DFT results

Within r2SCAN+U+rVV10, NaFe2(SO3)2(OH)·H2O (P-1) is found to have an occupation n_2p per O atom of 4.9 and an O 2p-band center vs. VBM (occupied states) of -5.12 eV.
elpasolite Rb2NaCrF6 was studied in r2SCAN+U, where its occupation n_4p per Rb atom equals 6.0, its Rb 4p-band center vs. VBM (occupied states) equals -8.67 eV, its occupation n_3d per Cr atom equals 3.9, its Cr 3d-band center vs. VBM (occupied states) equals -1.99 eV, its occupation n_2p per F atom equals 5.7 and its F 2p-band center vs. VBM (occupied states) equals -3.32 eV.
Within r2SCAN+rVV10, C12H10N2O5 (P-1) is found to have an occupation n_2p per C atom of 2.7, a C 2p-band center vs. VBM (occupied states) of -5.09 eV, an occupation n_1s per H atom of 0.6, a H 1s-band center vs. VBM (occupied states) of -6.29 eV, an occupation n_2p per O atom of 4.6 and an O 2p-band center vs. VBM (occupied states) of -3.33 eV.
Within r2SCAN+rVV10, YbPSe4 (P-1) is found to have an occupation n_5d per Yb atom of 1.8, an occupation n_4f per Yb atom of 13.4, a centroid of the occupied Yb 4f PDOS (E_F = 0) of -1.37 eV, an occupation n_3p per P atom of 2.9, an occupation n_4p per Se atom of 4.4 and a centroid of the occupied Se 4p PDOS (E_F = 0) of -2.31 eV.
Within DFT-r2SCAN, NdZn5 (P6/mmm) is found to have an occupation n_5d per Nd atom of 3.1, a centroid of the occupied Nd 5d PDOS (E_F = 0) of -2.15 eV, an occupation n_3d per Zn atom of 10 and a centroid of the occupied Zn 3d PDOS (E_F = 0) of -7.66 eV.
K2Cu2PuTe4 (C2/m) was studied in r2SCAN+rVV10, where its occupation n_3p per K atom equals 6.0, its centroid of the occupied K 3p PDOS (E_F = 0) equals -14.39 eV, its occupation n_3d per Cu atom equals 9.8, its centroid of the occupied Cu 3d PDOS (E_F = 0) equals -2.29 eV, its occupation n_6d per Pu atom equals 2.4 and its occupation n_5f per Pu atom equals 5.3.
K3LuF6 (C2/m) was studied in DFT-r2SCAN, where its occupation n_2p per F atom equals 5.7 and its F 2p-band center vs. VBM (occupied states) equals -1.91 eV.
Rb2TeOF4 (Cmcm) was studied in DFT-r2SCAN, where its occupation n_2p per O atom equals 5.0, its O 2p-band center vs. VBM (occupied states) equals -0.67 eV, its occupation n_2p per F atom equals 5.7 and its F 2p-band center vs. VBM (occupied states) equals -2.89 eV.
Zr6ZnC4 (Cmcm) was studied in DFT-r2SCAN, where its occupation n_4d per Zr atom equals 2.9, its occupation n_3d per Zn atom equals 9.9, its centroid of the occupied Zn 3d PDOS (E_F = 0) equals -7.16 eV, its occupation n_2p per C atom equals 3.3 and its centroid of the occupied C 2p PDOS (E_F = 0) equals -2.78 eV.
Within r2SCAN+rVV10, C7H11MnN2O4P (P21) is found to have an occupation n_2p per C atom of 2.7, a C 2p-band center vs. VBM (occupied states) of -6.56 eV, an occupation n_3p per P atom of 1.2, a P 3p-band center vs. VBM (occupied states) of -6.64 eV, an occupation n_2p per O atom of 5.1 and an O 2p-band center vs. VBM (occupied states) of -4.78 eV.
Within DFT-r2SCAN, CoNiRh4 (C2/m) is found to have an occupation n_3d per Co atom of 7.6, a centroid of the occupied Co 3d PDOS (E_F = 0) of -2.89 eV, an occupation n_3d per Ni atom of 8.7, a centroid of the occupied Ni 3d PDOS (E_F = 0) of -2.02 eV, an occupation n_4d per Rh atom of 8.2 and a centroid of the occupied Rh 4d PDOS (E_F = 0) of -3.11 eV.
Within r2SCAN+rVV10, C7H15F6N2O2P (P21) is found to have an occupation n_2p per C atom of 2.7, a C 2p-band center vs. VBM (occupied states) of -5.14 eV, an occupation n_1s per H atom of 0.6, a H 1s-band center vs. VBM (occupied states) of -5.20 eV, an occupation n_3p per P atom of 0.8 and a P 3p-band center vs. VBM (occupied states) of -7.66 eV.
YAg3Cl6 (R-3) was studied in r2SCAN+rVV10, where its occupation n_4d per Ag atom equals 9.9, its Ag 4d-band center vs. VBM (occupied states) equals -1.57 eV, its occupation n_4d per Y atom equals 1.6, its occupation n_3p per Cl atom equals 5.5 and its Cl 3p-band center vs. VBM (occupied states) equals -2.72 eV.
Y2InS (R3m) was studied in r2SCAN+rVV10, where its occupation n_3p per S atom equals 4.5 and its centroid of the occupied S 3p PDOS (E_F = 0) equals -5.17 eV.
Within DFT-r2SCAN, ScTaP (Pnma) is found to have an occupation n_3d per Sc atom of 2.0, a centroid of the occupied Sc 3d PDOS (E_F = 0) of -1.84 eV, an occupation n_5d per Ta atom of 4.2, a centroid of the occupied Ta 5d PDOS (E_F = 0) of -2.18 eV, an occupation n_3p per P atom of 3.8 and a centroid of the occupied P 3p PDOS (E_F = 0) of -4.27 eV.
Within DFT-r2SCAN, RbBi2F8 (C2/m) is found to have an occupation n_2p per F atom of 5.6 and a centroid of the occupied F 2p PDOS (E_F = 0) of -2.88 eV.
Ba2MgPt4Ga3 (P-4m2) was studied in DFT-r2SCAN, where its occupation n_4p per Ga atom equals 2.3 and its centroid of the occupied Ga 4p PDOS (E_F = 0) equals -3.25 eV.
TlZrS2Cl (P21/m) was studied in r2SCAN+rVV10, where its occupation n_3p per Cl atom equals 5.4 and its Cl 3p-band center vs. VBM (occupied states) equals -2.82 eV.
AgTe2Se3 (I4/mmm) was studied in r2SCAN+rVV10, where its occupation n_4p per Se atom equals 4.4 and its centroid of the occupied Se 4p PDOS (E_F = 0) equals -3.54 eV.
Within r2SCAN+U, LiSr4Mo3O12 (Im-3m) is found to have an occupation n_4d per Mo atom of 3.6, a Mo 4d-band center vs. VBM (occupied states) of -4.93 eV, an occupation n_2p per O atom of 5.0 and an O 2p-band center vs. VBM (occupied states) of -3.55 eV.
Within DFT-r2SCAN, Sr2TiPd3As4 (P-4m2) is found to have an occupation n_3d per Ti atom of 2.9, a centroid of the occupied Ti 3d PDOS (E_F = 0) of -1.94 eV, an occupation n_4d per Pd atom of 9.3, a centroid of the occupied Pd 4d PDOS (E_F = 0) of -3.46 eV, an occupation n_4s per As atom of 1.7 and a centroid of the occupied As 4s PDOS (E_F = 0) of -11.46 eV.
Within DFT-r2SCAN, Hf2Ni3Zn2 (R-3m) is found to have an occupation n_5d per Hf atom of 3.4, a centroid of the occupied Hf 5d PDOS (E_F = 0) of -2.84 eV, an occupation n_3d per Ni atom of 8.9, a centroid of the occupied Ni 3d PDOS (E_F = 0) of -2.44 eV, an occupation n_3d per Zn atom of 9.9 and a centroid of the occupied Zn 3d PDOS (E_F = 0) of -7.52 eV.
Within r2SCAN+rVV10, Hg3SeS2 (Cmc21) is found to have an occupation n_5d per Hg atom of 10, a centroid of the occupied Hg 5d PDOS (E_F = 0) of -6.60 eV, an occupation n_4p per Se atom of 5.0, a centroid of the occupied Se 4p PDOS (E_F = 0) of -2.47 eV, an occupation n_3p per S atom of 5.0 and a centroid of the occupied S 3p PDOS (E_F = 0) of -2.92 eV.
La8Bi5Sb (I-4) was studied in r2SCAN+rVV10, where its occupation n_5d per La atom equals 2.1, its centroid of the occupied La 5d PDOS (E_F = 0) equals -2.05 eV, its occupation n_4f per La atom equals 0.1, its centroid of the occupied La 4f PDOS (E_F = 0) equals -1.66 eV, its occupation n_6s per Bi atom equals 1.6 and its centroid of the occupied Bi 6s PDOS (E_F = 0) equals -10.94 eV.
Within DFT-r2SCAN, Zr3CTe (Cmcm) is found to have an occupation n_4d per Zr atom of 3.1, a centroid of the occupied Zr 4d PDOS (E_F = 0) of -2.53 eV, an occupation n_2p per C atom of 3.3, a centroid of the occupied C 2p PDOS (E_F = 0) of -3.42 eV, an occupation n_5s per Te atom of 1.6 and a centroid of the occupied Te 5s PDOS (E_F = 0) of -13.23 eV.
BaAsO3 (P1) was studied in DFT-r2SCAN, where its occupation n_5p per Ba atom equals 5.9, its Ba 5p-band center vs. VBM (occupied states) equals -10.83 eV, its occupation n_4s per As atom equals 0.9, its As 4s-band center vs. VBM (occupied states) equals -7.36 eV, its occupation n_4p per As atom equals 1.5 and its As 4p-band center vs. VBM (occupied states) equals -3.93 eV.
Ba2SrSb2 (P21/c) was studied in r2SCAN+rVV10, where its occupation n_5p per Ba atom equals 6.0, its Ba 5p-band center vs. VBM (occupied states) equals -13.40 eV, its occupation n_5s per Sb atom equals 1.8, its Sb 5s-band center vs. VBM (occupied states) equals -7.59 eV, its occupation n_5p per Sb atom equals 5.0 and its Sb 5p-band center vs. VBM (occupied states) equals -0.74 eV.
Within DFT-r2SCAN, PtGeAs (Pbca) is found to have an occupation n_4s per As atom of 1.7, an As 4s-band center vs. VBM (occupied states) of -11.26 eV, an occupation n_4p per As atom of 3.4 and an As 4p-band center vs. VBM (occupied states) of -3.68 eV.
Within r2SCAN+U, Ba2V2F11 (P32) is found to have an occupation n_5p per Ba atom of 5.9, a Ba 5p-band center vs. VBM (occupied states) of -10.99 eV, an occupation n_3d per V atom of 2.8, a V 3d-band center vs. VBM (occupied states) of -3.69 eV, an occupation n_2p per F atom of 5.6 and a F 2p-band center vs. VBM (occupied states) of -4.54 eV.
ZrRh2Si2 (I4/mmm) was studied in DFT-r2SCAN, where its occupation n_4d per Zr atom equals 3.0, its centroid of the occupied Zr 4d PDOS (E_F = 0) equals -2.60 eV, its occupation n_4d per Rh atom equals 8.4, its centroid of the occupied Rh 4d PDOS (E_F = 0) equals -3.59 eV, its occupation n_3p per Si atom equals 2.8 and its centroid of the occupied Si 3p PDOS (E_F = 0) equals -4.40 eV.
La2NiAu (Pmn21) was studied in DFT-r2SCAN, where its occupation n_5d per Au atom equals 9.5 and its centroid of the occupied Au 5d PDOS (E_F = 0) equals -5.25 eV.
Within r2SCAN+rVV10, K3AgMgCl6 (R-3m) is found to have an occupation n_3p per K atom of 6.0, a K 3p-band center vs. VBM (occupied states) of -12.51 eV, an occupation n_4d per Ag atom of 9.9, an Ag 4d-band center vs. VBM (occupied states) of -1.42 eV, an occupation n_3p per Cl atom of 5.7 and a Cl 3p-band center vs. VBM (occupied states) of -2.20 eV.